First-principles data

Compound  Case  Method  Remark  Infrared intensity lost (per cell, as that of one line of the same height) [km/mol]
α-cristobalite SiO2(101) with 4.9 single silanols per nm²  loss peak (mostly the O-H stretch of hydrogen-bonded OH bonded to Si; the higher in wavenumber of 2 such) in the infrared difference spectrum (after less before, reacting groups only, field normal to the surface, 20 cm-1 line width) of the step Hf-O-H* + ZnEt2 → Hf-O-ZnEt* + C2H6 (earlier: HfCl4 binds at O-H and loses Cl as HCl, then H2O replaces the grafted group's Cl with OH, releasing HCl (three times)), 1.6 nm² cell  r2SCAN+rVV10  not checked against measurements; the product may have lower forms  380
(2×1)-reconstructed Si(100) surface with each dimer capped by one NH₂ and one H and all NH₂ on the same side of the row  loss peak (mostly the symmetric N-H stretch of NH2 bonded to Si) in the infrared difference spectrum (after less before, reacting groups only, field normal to the surface, 20 cm-1 line width) of the step N-H* + SiMe3(NMe2) → N-SiMe3* + HNMe2, 1.2 nm² per periodic cell  r2SCAN+rVV10  not checked against measurements; the product may have lower forms  6.7